Calculated properties

- ordered In₀.₇₅Al₀.₂₅As [P4̄3m, no. 215], Ti interstitial defect (Tiᵢ), atomically ordered alloy: hybrid DFT (HSE06) nearest-neighbour Ti–As distance, charge state +2 2.57 Å